Simulation summary

Crystal  System  Method  Remark  ΔE_B(In 3d) with respect to the pristine-film In average [eV]
amorphous InGaZnO4 generated with a cooling rate of 3 K/ps  In atom (neighbours O at 2.17, 2.17, 2.19, 2.24, 2.28 and 2.31 Å; nearest metal Ga at 3.14 Å; 3.12 Å from the defect) at interstitial H (charge +1; as a hydroxyl; nearest metals Ga at 2.3 Å, In at 2.5 Å, In at 2.8 Å, In at 3.1 Å and Zn at 3.2 Å)  r2SCAN ΔSCF  not checked against measurements; a learned potential made the glass; without the cell's charged background, about 0.2 eV higher per unit of positive charge  0.27